Calculated properties

The reaction [C2H5O]* + MoCl5 → Cl* + [C2H5O]MoCl4 at a full inhibitor layer of ethanol (bound by EtOH + OH* → C2H5O* + H2O; 3.4 per nm²) on amorphous SiO$_{2}$ with 4.1 OH/nm² (cell footprint 1.45 nm², gas pressure set to 10 Pa) was studied in transition-state theory on optB88-vdW//r2SCAN+rVV10 (remark: not checked against measurements; one patch of a glass that a learned potential made; the slab has a lower form; with estimated vibrations), where its activation energy for reaction out of the adsorbed state from the Arrhenius equation at 400 °C equals 1.05 eV, its log10 of the first-order rate constant for reaction of the adsorbed species, in s⁻¹, at 400 °C equals 3.3, its log10 of the reverse rate constant in s⁻¹ at 400 °C equals 4.2, its log10 of the desorption rate constant of the gaseous product in s⁻¹ at 400 °C equals 13.0 and its log10 γ (γ = reaction probability per collision) at 400 °C equals -8.0.